Formula & Theory & Remark & Result \\
\hline
Si diffusion in bulk Al & RPBE & the same calculation in r2SCAN missed its lab check & ΔE$_{sub}$ of Si relative to the most stable Si state there 0.00 eV; energy of the Si_Al–V_Al pair relative to the most stable Si state there 0.59 eV \\
silicon diffusion along the (11$\bar{2}$1)[1$\bar{1}$00] symmetric tilt grain boundary in hexagonal close-packed ruthenium & RPBE & the same calculation in r2SCAN missed its lab check & ΔE$_{sub}$ of Si relative to the most stable Si state there 0.00 eV; energy of the Si_Ru–V_Ru pair relative to the most stable Si state there 1.60 eV \\